Simulation summary

We ran DD-r2SCAN on a Rh atom occupying a Hf lattice site (Rh_{Hf}) in monoclinic hafnium oxide (M_tot = 1 μ_B at q = -2, M_tot = 0 μ_B at q = -3, metastable state at q = -3) (remark: a lower electronic state was found; one vibration describes it poorly; the host also self-traps holes; such values missed their lab check) and found that its PL band width W(0 K) for hole capture by the -3 state is 0.49 eV.
When a C interstitial (Cᵢ) in 4H-silicon carbide (space group P6₃mc) (M_tot = 2 μ_B at q = 0, M_tot = 1 μ_B at q = -1, metastable state at q = 0) is calculated with DFT-r2SCAN (remark: such values missed their lab check), the PL band width W(0 K) for hole capture by the -1 state is 0.46 eV.
When a Cr atom occupying a Si lattice site (Cr_{Si}) in β-silicon nitride (space group P6₃/m) (N↑ − N↓ equivalent to 3 μB at q = -1 and 4 μB at q = -2) is calculated with HISS (remark: such values missed their lab check), the PL band width W(0 K) for electron capture by the -1 state is 0.60 eV and the PL band width W(0 K) for hole capture by the -2 state is 0.61 eV.